DFT results

InSe (0001) (P63/mmc) on a ScVO4 (100) substrate
functional: r2SCAN+rVV10
work of separation per unit area: 0.251 J/m²
minimum interfacial distance: 3.18 Å
interface dipole potential step ΔV: 0.0840 eV

AlGaN2 (100) [wurtzite (11-20)] on a Fe2O3 (01-12) substrate
functional: r2SCAN+rVV10
work of separation per unit area: 3.24 J/m²
minimum interfacial distance: 1.80 Å
interface dipole potential step ΔV: -0.168 eV

aluminium fluoride (100) surface in P4/nmm
functional: DFT-r2SCAN
specific surface energy: 1.06 J/m²

Os/CdZnTe2 (110) metal-semiconductor junction
functional: r2SCAN with HSE06 band edges
remark: this method failed a lab check: a barrier's change between two contacts on one III–V crystal; this method failed a lab check: a barrier's change between two nitrides or other such compounds on Si or Ge
n-SBH: 0.625 eV
p-SBH: 0.852 eV

amorphous SiO2/HfO2 with an oxide layer of 50% Lu and 50% Y
functional: DFT-r2SCAN
remark: a learned potential made the glass
gate threshold voltage shift: -0.373 V
thickness increment Δt: 2.51 Å
excess energy per cation over the crystalline oxide: 0.069 eV

AlAs/In0.625Al0.3125Ga0.0625P on In0.625Al0.3125Ga0.0625P(001)
functional: HSE06+SOC
CBO (second layer relative to the first layer): 0.121 eV
VBO (first layer relative to the second layer): 0.128 eV
calculated band gap of the first layer: 1.90 eV
calculated band gap of the second layer: 2.15 eV

P63/mmc PtSn(10-10) on Pnma SrNbO3(100)
functional: r2SCAN+rVV10
work of separation per unit area: 1.65 J/m²
minimum interfacial distance: 3.01 Å
ΔΦ (film relative to the substrate): 1.65 eV

K2HgO2 (001) on a BaSnO3 (100) substrate
functional: r2SCAN+rVV10
work of separation per unit area: 0.652 J/m²
minimum interfacial distance: 2.04 Å
interface dipole potential step ΔV: -2.27 eV

YSe (100) on a Th2N2Te (102) substrate
functional: r2SCAN+rVV10
remark: this method failed a lab check: work of separation
work of separation per unit area: 1.01 J/m²

MgPdF6 (01-12) on a rhombohedral Al2O3 (01-12) substrate
functional: r2SCAN+rVV10
work of separation per unit area: 1.05 J/m²
minimum interfacial distance: 1.81 Å
interface dipole potential step ΔV: 1.99 eV

InP (110) on a NaYS2 (10-14) substrate
functional: r2SCAN+rVV10
work of separation per unit area: 0.599 J/m²
minimum interfacial distance: 2.70 Å
interface dipole potential step ΔV: 0.954 eV

VGe in P213
functional: DFT-r2SCAN
net magnetic moment μ: 0.00 μB/atom

RhSi/InP (001) metal-semiconductor junction
functional: DFT-r2SCAN
interfacial energy γ: 1.23 J/m²

Dy (10-10) on an YP (100) substrate
functional: r2SCAN+rVV10
work of separation per unit area: 1.65 J/m²
minimum interfacial distance: 2.68 Å
ΔΦ (film relative to the substrate): -0.537 eV

β-AlInxGa1−xO3 (x = 0.25)/β-Ga2O3 interface, (001) orientation, at the in-plane lattice constant of β-Ga2O3
functional: a dielectric-dependent hybrid+SOC
remark: this method failed a lab check: barrier for holes
VBO (first layer relative to the second layer): -0.138 eV

R-3m Th3N4(0001) on Cmc21 Rb2Se3(110)
functional: r2SCAN+rVV10
work of separation per unit area: 0.412 J/m²
minimum interfacial distance: 2.60 Å
interface dipole potential step ΔV: 0.663 eV

BaS (100) on a CaMg2Sb2 (10-11) substrate, fit 2
functional: r2SCAN+rVV10
work of separation per unit area: 0.675 J/m²
minimum interfacial distance: 2.49 Å
interface dipole potential step ΔV: -1.11 eV

Hf (10-10)/cubic C (100)
functional: r2SCAN+rVV10 with HSE06 band edges
remark: this method failed a lab check: a barrier's change between two metals on one substrate
n-SBH: 3.39 eV
p-SBH: 1.92 eV

RuTe2 (110)/c-BN (110) heterojunction
functional: r2SCAN+rVV10 with HSE06 band edges
VBO (film relative to the substrate): 2.10 eV
CBO (film relative to the substrate): -2.99 eV

AgGaS2 (101)/AgAlS2 (101) heterojunction
functional: r2SCAN+rVV10 with HSE06 band edges
VBO (film relative to the substrate): 0.341 eV
CBO (film relative to the substrate): -0.580 eV

Bi (0001)/Bi2Te3 monolayer junction
functional: r2SCAN+rVV10
unrelaxed W_sep: 0.433 J/m²
height of the monolayer above the substrate surface: 2.63 Å
work function Φ of the contact: 3.94 eV
vacuum level with the sheet relative to that without it: 0.326 eV

Hf (10-10) on a Cu3AsS4 (110) substrate
functional: r2SCAN+rVV10
remark: this method failed a lab check: work of separation
work of separation per unit area: 4.59 J/m²

Au (110) on a TiPtGe (110) substrate
functional: r2SCAN+rVV10
minimum interfacial distance: 2.64 Å
interface dipole potential step ΔV: 0.603 eV

Ir2Si on Si(111)
functional: r2SCAN with HSE06 band edges
n-SBH: 0.804 eV
p-SBH: 0.315 eV